| crystal | symmetry | case | functional | result |
|---|---|---|---|---|
| MgBeTe₂ (magnesium beryllium telluride) | Pna2₁ | - | r2SCAN+rVV10 | electron mass in the lightest direction 0.23 mₑ; electron mass in the heaviest direction 0.83 mₑ; electrons' distance to the next band at their edge 0.37 eV; electrons' least distance to the next band, among the states near their edge 0.00 eV; distance from the electrons' edge to the other spin's 0.00 eV; hole mass in the lightest direction 0.46 mₑ |
| RbFe(CO3)(SeO3) | R3 | - | r2SCAN+U+rVV10 | volume 14 Å³ per atom |
| KCu15Ga16Te32 | P-4 | - | HSEsol | formation energy -0.4 eV per atom |
| Hg₂CdZnS₄ (mercury cadmium zinc sulfide) | P2 | - | DD-r2SCANH with spin-orbit coupling | computed band gap 1.2 eV |
| triclinic niobium trisulphide | - | - | r2SCAN+rVV10 | bulk modulus 47 GPa |
| GeSe | P213 | - | r2SCAN+rVV10 | net magnetic moment 0.0 μB per atom |
| Al5Mo7N14 | C2221 | (401) surface | r2SCAN meta-GGA | surface energy 2.7 J/m² |
| W₂BiSe₂S₂BrCl₂ | P1 | - | r2SCAN meta-GGA | net magnetic moment 0.0 μB per atom |